We ran revPBE on a sheet of GeBiSbTe4 (in-plane strain: +1%, biaxial) and found that its theoretical band gap is 0.18 eV. We ran HSE on BaAl2TiO6 (space group P4/mmm) (on the lattice of BaAl2ZrO6) and found that its theoretical band gap is 1.26 eV. We ran rVV10 on beta-PdZn (space group No. 123) (-1.6% uniaxial deformation along [001]) and found that its theoretical band gap is 0.00 eV. We ran HSE on BaAgBi (space group P63/mmc) and found that its theoretical band gap is 0.00 eV.